DFT results

NiCp2 adsorbed on fluorinated α-Al2O3(0001), with 15.3 bridging F per nm², coverage 0.73 per nm², intact
functional: HSE06-D3//r²SCAN+rVV10
remark: not checked against measurements
adsorbate binding energy E_b (more negative = stronger binding): -0.50 eV

gaseous GeEt3Cl⁺, doublet, cation of: chlorotriethylgermane
functional: ωB97X-D3(BJ)
minimum Ge–C distance between central atom and ligand: 1.929 Å
longest center-to-ligand Ge–C distance: 2.256 Å
r(Ge-Cl): 2.108 Å
smallest ∠(C–Ge–C): 102 degrees
maximum C-Ge-C angle: 125 degrees
θ_min(C–Ge–Cl): 98 degrees

gaseous In(allyl)3, name: tris(allyl)indium
functional: ωB97X-D3(BJ)
net atomic charge of indium in the Hirshfeld scheme: 0.56 e
Hirshfeld charge on each allyl ligand: -0.19 e

a-In-Zn-O (cation ratio In:Zn = 1:3), O atom (bonded to 4 Zn; 2.74 Å from the defect) at interstitial H (charge -1; as H on metal; nearest metals Zn at 1.7 Å, Zn at 1.7 Å, In at 2.6 Å, Zn at 2.8 Å and Zn at 3.0 Å)
functional: LAK on r²SCAN geometries
remark: such values missed their lab check; a learned potential made the glass; usually not the lowest form at this charge; includes a lasting rearrangement of the glass
C_Q(¹⁷O): -2.13 MHz

gaseous CoCl(CO), name: carbonylchlorocobalt
functional: B2GP-PLYP-D3(BJ)//ωB97X-D3(BJ)
remark: not checked against measurements; the double hybrid and the other functionals disagree
vertical EA: 0.76 eV

SiF3CH3 adsorbed on the Si-terminated CoSi2(111) surface
functional: rev-vdW-DF2
remark: this method missed its lab check on binding energies
adsorption Gibbs free energy ΔG_ads(T, p) at T = 200 °C and p = 10 Pa, harmonic approximation: 0.86 eV
adsorption Gibbs free energy ΔG_ads(T, p) at T = 300 °C and p = 10 Pa, harmonic approximation: 1.08 eV
adsorption Gibbs free energy ΔG_ads(T, p) at T = 400 °C and p = 10 Pa, harmonic approximation: 1.30 eV

P-doped 4H-SiC (P6₃mc, 1.3×10²¹ cm⁻³, 2.78% of C sites substituted), periodic array of neutral dopants, site beside 4 Si (hexagonal), at the undoped r2SCAN lattice, site symmetry 3m, no spin-orbit coupling
functional: LAK on r²SCAN geometries
remark: not checked against measurements; another form is close in energy, and other methods may prefer it
zone-folding-corrected Fermi velocity ratio v_F(doped)/v_F(undoped band): 0.98
Bloch character of the unfolded band at the Fermi energy: 88 %
P contribution to the band at the Fermi level: 3.6 %
projected weight of the undoped band on the atom to be replaced, at the Fermi surface: 0.7 %

wurtzite AlN (P63mc), Fe on Al's site next to a vacancy of Al, in the lowest form on its migration path
functional: HSE06 hybrid DFT
remark: a rival form or path lies close; the supercell may bias an open shell's anisotropy; not checked against measurements
lowest eigenvalue of the elastic dipole tensor in charge state -3, with the Fermi level at the VBM (positive for lattice expansion): -9.9 eV
elastic dipole P_mid (intermediate eigenvalue, positive for outward expansion of the crystal), charge -3, E_F = VBM: 26.7 eV
largest principal elastic dipole component, q = -3, Fermi level referenced to and set at the VBM (positive sign for lattice dilation): 26.7 eV